HISS run on V_O near the a-Al2O3/a-InGa3Zn2O8 interface, 1.9 Å into the amorphous Al2O3 from interface 2, at a site bonded to 2 Al (remark: one site in one model; a metastable level in HSE06; not converged with the cell's size; the same calculation in HSE06 missed its lab check) finished: trap energy ET − EV for the +1/0 transition, with respect to the a-InGa3Zn2O8 valence band = 3.76 eV
TASK run on O vacancy decorated with 2 H atoms near the amorphous HfO2/amorphous InGa3Zn2O8 interface, 0.2 Å into the amorphous HfO2 from interface 1 (remark: one site in one model; one charge is only metastable; the same calculation in HSE06 missed its lab check) finished: trap energy ET − EV for the +2/0 transition, with respect to the a-InGa3Zn2O8 valence band = 3.01 eV